{"formula": "the reaction CH3CH2CH2C* → CH3CH2CHC* + H* on Si-terminated HfSi(210) (axes b < c < a)", "xc": "RPBE//rev-vdW-DF2", "remark": "not checked against measurements", "reaction energy (each species adsorbed separately) [eV]": 0.32}
{"formula": "fluorinated (0001)-oriented alpha-phase Al2O3, fluorine areal density 15.3×10¹⁴ cm⁻²", "case": "ligand transfer F* + SiCl4 → Cl* + SiFCl3, which hands Cl to a top Al atom (originally bonded to 3 O and 3 F; already with 2 Cl in place of as many F), 1.37 nm² surface cell", "xc": "r2SCAN+rVV10", "remark": "not checked against measurements; a state may be metastable", "reaction energy (from the separated reactants to the separated products, in the surface's lowest form found) [eV]": 0.89}
{"formula": "the reaction CH3CH(CH3)NC(CH2)NCH(CH3)CH3* → CH3CH(CH3)NC(CH)NCH(CH3)CH3* + H* on Co/Si-terminated CoSi2(110)", "xc": "rev-vdW-DF2", "remark": "not checked against measurements", "reaction energy (each species adsorbed separately) [eV]": -0.13}
{"formula": "single-silanol-terminated (101) surface of α-cristobalite SiO2 with a hydroxyl density of 4.9 nm⁻²", "case": "etch step (*CH2)(*O)2SiF + H(g) → (*CH2)(*O)SiF• + *OH (H• breaking the Si-O back bond, from the O side; CH2 in place of one of the site's O neighbours), 1.63 nm² surface cell", "xc": "rev-vdW-DF2//r2SCAN+rVV10", "remark": "not checked against measurements", "reaction energy (from the separated reactants to the product) [eV]": 0.96}
{"formula": "Al(CH3)2(ads) → Al(CH3)(ads) + CH3(ads) on Al/Cu-terminated θ CuAl2(101)", "xc": "rev-vdW-DF2", "remark": "this method puts whole depositions too far uphill", "reaction energy (each species adsorbed separately) [eV]": -0.08}
{"formula": "PtF* dissociation to Pt* and F* on the Pt(111) surface", "xc": "r2SCAN+rVV10//rev-vdW-DF2", "remark": "this method puts whole depositions too far uphill", "reaction energy (each species adsorbed separately) [eV]": 0.82}
{"formula": "the reaction SiClCH2CHCH2* → SiCH2CHCH2* + Cl* on Ni/Si-terminated NiSi(010) (axes b < a < c)", "xc": "RPBE//rev-vdW-DF2", "remark": "not checked against measurements", "reaction energy (each species adsorbed separately) [eV]": 0.15}
{"formula": "F-terminated Si(111) with one F per top-layer Si atom", "case": "etch step (*Si)3SiF + NF3(g) → (*Si)2SiF2 + *Si(NF2) (NF3 breaking the Si-Si back bond), 1.15 nm² surface cell", "xc": "HSE06-D3(BJ)//r2SCAN+rVV10 with a ωB97M-V cluster correction", "remark": "not checked against measurements; a ligand bridges two atoms, which the equation doesn't show; other bonds change too", "reaction energy (from the separated reactants to the product) [eV]": -0.85}
{"formula": "the reaction Ti(N(CH3)2)3(Cp)* → Ti(CH3NCH2)(N(CH3)2)2(Cp)* + H* on Si-terminated C49-TiSi2(021) (axes a < c < b)", "xc": "RPBE//rev-vdW-DF2", "remark": "this method puts whole depositions too far uphill", "reaction energy (each species adsorbed separately) [eV]": 0.13}
{"formula": "otherwise hydrogen-covered (0001) face of 4H-SiC with bilayer steps", "case": "reaction CH3* + H* → CH4(g) (recombinative desorption) at an atom of a step's edge and a top atom bonded to it (C-CH3 and Si-H), 2.62 nm² surface cell", "xc": "HSE06-D3(BJ)//r2SCAN+rVV10", "remark": "not checked against measurements", "reaction energy (to the separated products) [eV]": 1.94}
{"formula": "O2* → 2 O* on O-precovered Rh(211) (7.5 O/nm²)", "case": "surface cell area 1.07 nm²", "xc": "optB88-vdW//rev-vdW-DF2", "remark": "not checked against measurements; an adsorbed state may be short-lived", "reaction energy (each species adsorbed separately) [eV]": -1.38}
{"formula": "the reaction CH3OH* → CH2OH* + H* on Ir(111) precovered with 2.5 Me-amd per nm²", "case": "1.61 nm² cell, Me-amd: N,N'-dimethylacetamidinate", "xc": "optB88-vdW//rev-vdW-DF2", "remark": "not checked against measurements", "reaction energy (each species adsorbed separately) [eV]": 0.06}
{"formula": "otherwise H-covered Si(001)-2×1", "case": "reaction F* + H* → HF(g) (recombinative desorption) at facing atoms of two dimer rows (Ge-F and Ge-H), 2.36 nm² cell", "xc": "HSE06-D3(BJ)//r2SCAN+rVV10", "remark": "not checked against measurements; a state with two lone dangling bonds may have a lower, spin-polarized form", "reaction energy (to the separated products) [eV]": 2.00, "reaction energy (to the adsorbed products, before desorption) [eV]": 1.82, "desorption energy of the gaseous product [eV]": 0.17}
{"formula": "dissociation of adsorbed NH3 into adsorbed NH2 and H on F-precovered Mo(321) (10.8 F atoms per nm²)", "case": "surface cell area 1.11 nm²", "xc": "RPBE//rev-vdW-DF2", "remark": "not checked against measurements", "reaction energy (each species adsorbed separately) [eV]": 0.10}
{"formula": "otherwise clean AlN(10-10)", "case": "reaction In(CH3)2* → InCH3* + CH3* (decomposition of an adsorbed fragment; the group's CH3 moves to a surface Al atom that is three or more bonds from its site, and its In atom bonds to a surface N atom that is two bonds from its site) at two bonded surface atoms (Al-H and N-In(CH3)2), 1.23 nm² supercell", "xc": "RPBE//r2SCAN+rVV10", "remark": "not checked against measurements", "reaction energy [eV]": -0.19, "reaction energy (to the product, at the best site found) [eV]": -0.29}
{"formula": "amorphous H12Si108 (a-Si:H, 10 at.% H)", "case": "reaction Si-Si + CH3OH → Si-OCH3 + H-Si of one molecule with one Si-Si bond, at one representative 2.38 Å bond, attacked Si coordinated to 4 Si, leaving Si coordinated to 4 Si at 96°, 110° and 131° to that bond", "xc": "r2SCAN+rVV10", "remark": "this method missed its lab check on reaction energies; a learned potential made the glass; some cells of the glass have a lower form; the search may have missed a lower form", "reaction energy (from the free gas and the empty glass, negative if favourable) [eV]": 1.86}
{"formula": "clean InP(110)", "case": "reaction As (adatom) + P (top layer) → As (top layer) + P (adatom) (an adatom's exchange into the top layer), 1.47 nm² cell", "xc": "r2SCAN+rVV10", "remark": "not checked against measurements", "reaction energy [eV]": 0.13}
{"formula": "elementary step Si2H6(ads) + Br(ads) → SiH3SiH2(ads) + HBr(ads) on tetragonal MoSi2(110) (Mo/Si termination)", "xc": "rev-vdW-DF2", "remark": "not checked against measurements; an adsorbate has partly split", "reaction energy (each species adsorbed separately) [eV]": 0.95}
{"formula": "reaction Ru(chd)* → Ru(cyclo[CH2CHCHCHCHCH])* + H* on Al/Ru-terminated RuAl(110)", "case": "chd: 1,3-cyclohexadiene", "xc": "RPBE//rev-vdW-DF2", "remark": "this method puts whole depositions too far uphill; an adsorbate's ring lies on the surface, and has nearly left its metal", "reaction energy (each species adsorbed separately) [eV]": -0.02}
{"formula": "hydroxylated m-HfO2(001) with 7.6 bridging OH per nm²", "case": "reaction O-H* + O-Zr(NMe2)3* → (O)2Zr(NMe2)2* + HNMe2 (later ligand exchange; following O-H* + Zr(NMe2)4 → O-Zr(NMe2)3* + HNMe2; the grafted Zr is bonded to two O and one OH of the surface), 1.06 nm² supercell", "xc": "rev-vdW-DF2//r2SCAN+rVV10", "remark": "not checked against measurements", "reaction energy (to the separated products) [eV]": 0.40, "reaction energy (to the adsorbed products, before desorption) [eV]": -0.73, "desorption energy of the gaseous product [eV]": 1.13}
{"formula": "reaction CH3OH* → CH2OH* + H* on Ru(10-15) precovered with 2.2 TMM per nm²", "case": "1.35 nm² cell, tmm: trimethylenemethane", "xc": "RPBE//rev-vdW-DF2", "remark": "not checked against measurements; the layer rearranges into a lower form than its reference; the layer has a lower arrangement that the search missed; the search may have missed a lower arrangement of the layer", "reaction energy (each species adsorbed separately) [eV]": -0.12}
{"formula": "amorphous Si2N2O terminated with 1.7 NH2, 3.4 OH and 3.4 NH groups per nm²", "case": "etch step (*NH)2(*O)Si(OH) + HF(g) + H2O(g) → (*NH)2(*O)SiF + H2O(g) + H2O(g) (HF replacing OH, with H2O as the proton's relay), Si site, starting coordination 2 O (1.62, 1.66 Å) + 2 N (1.70, 1.73 Å), rupture of the 1.62 Å bond, lateral cell area 1.18 nm²", "xc": "RPBE//r2SCAN+rVV10", "remark": "not checked against measurements; its edge-sharing tetrahedra may be unusually reactive; one patch of a glass that a learned potential made; one site of one small amorphous model; the surface is metastable, as it has a lower form", "reaction energy (from the separated reactants to the separated products) [eV]": -0.38, "reaction energy (from the separated reactants to the adsorbed products, before desorption) [eV]": -0.37, "desorption energy of both gaseous products [eV]": 0.00}
{"formula": "WOF* → WF* + O* on Si-terminated tetragonal WSi2(112) with 9.6 O/nm² preadsorbed", "case": "surface cell area 1.24 nm²", "xc": "optB88-vdW//rev-vdW-DF2", "remark": "this method puts whole depositions too far uphill; the surface itself rearranges; the layer rearranges into a higher form than its reference, and a lower one may exist; the layer rearranges into a lower form than its reference; an adsorbed state may be short-lived; the layer has a lower arrangement that the search missed; the search may have missed a lower arrangement of the layer; may include a further rebuilding of the surface", "reaction energy (each species adsorbed separately) [eV]": -0.08}
{"formula": "otherwise clean germanium(001)-2×1, strained by +1.5% in-plane", "case": "reaction PH2* → PH* + H* (decomposition of an adsorbed fragment; the group's H moves to a surface Ge atom that is two bonds from its site, and its P atom bonds to a surface Ge atom that is two bonds from its site) at the two atoms of one dimer (Ge-PH2 and Ge-H), 2.64 nm² surface cell", "xc": "rev-vdW-DF2//r2SCAN+rVV10", "remark": "not checked against measurements", "reaction energy (to the product, at the best site found) [eV]": 0.04}
{"formula": "reaction AlH2(N(CH3)3)* → AlH(N(CH3)3)* + H* on Al-terminated D023-ZrAl3(110)", "xc": "r2SCAN+rVV10//rev-vdW-DF2", "remark": "this method puts whole depositions too far uphill", "reaction energy (each species adsorbed separately) [eV]": 0.20}
{"formula": "the reaction Zr(CH3)2(Cp)* → Zr(CH3)2* + (Cp)* on Si-terminated ZrSi2(021) (axes c < a < b)", "xc": "RPBE//rev-vdW-DF2", "remark": "this method puts whole depositions too far uphill", "reaction energy (each species adsorbed separately) [eV]": 0.91}
{"formula": "β-Si3N4(0001) with 6.0 NH2 and 6.0 NH per nm²", "case": "etch step (*N)2SiF2 + HBr(g) → (*N)SiBrF2 + *NH (HBr breaking the Si-N back bond; once the site has reacted with 1 HF; the site also has a dative bond to *NH2), 1.50 nm² cell", "xc": "RPBE//r2SCAN+rVV10", "remark": "not checked against measurements; other bonds change too", "reaction energy (from the separated reactants to the product, at the best site found) [eV]": -0.76}
{"formula": "GaF3(01-12) at its fivefold site", "case": "ligand transfer F* + HI → I* + HF, which hands I to a top Ga atom (originally bonded to 5 F), 2.01 nm² cell", "xc": "r2SCAN+rVV10", "remark": "not checked against measurements; the product has a lower form", "reaction energy (from the separated reactants to the separated products) [eV]": 0.59, "desorption energy of the gaseous product [eV]": 0.81}
{"formula": "breakdown of Hf(NH)F already adsorbed on Hf/N-terminated HfN(100) into HfF* and NH*", "xc": "optB88-vdW//rev-vdW-DF2", "remark": "this method puts whole depositions too far uphill", "reaction energy (each species adsorbed separately) [eV]": 2.30}
{"formula": "InP(001) 2×2 surface under H coverage", "case": "reaction SiH4(g) + H* → SiH3* + H2(g) (exchange with a surface group; the molecule's H atom bonds to the surface group's H atom, and the rest of the molecule stays on the surface) at a surface P atom, dimers with one H each, 1.39 nm² simulation cell", "xc": "ωB97M-V//r2SCAN+rVV10", "remark": "not checked against measurements", "reaction energy (from the separated reactants to the separated products) [eV]": -0.04, "reaction energy (from the separated reactants to the separated products, at the best site found) [eV]": -0.27, "reaction energy (from the separated reactants to the adsorbed products, before desorption) [eV]": -0.08}
{"formula": "LaAlO3 in non-crystalline form", "case": "reaction Al-O + H2 → Al-H + H-O of one molecule with one Al-O bond, at one typical 1.81 Å bond of the attacked AlO5 unit, leaving O shared by 2 Al and 1 La, its other bonds at 114° and 125° to this one", "xc": "r2SCAN on r2SCAN+rVV10 geometries", "remark": "the same calculation in r2SCAN+rVV10 missed its lab check on reaction energies; a learned potential made the glass; other bonds change too; the search is unsure in glasses with a metal; the attacked bond doesn't fully break", "reaction energy (from the free gas and the empty glass, negative if favourable) [eV]": 1.72}
{"formula": "reaction Al(N(CH3)2)2(dmap)* → Al(N(CH3)2)2* + dmap* on Al/Cu-terminated η2-CuAl(001) (axes b < c < a)", "case": "dmap: 1-dimethylamino-2-propoxide", "xc": "optB88-vdW//rev-vdW-DF2", "remark": "this method puts whole depositions too far uphill", "reaction energy (each species adsorbed separately) [eV]": 0.02}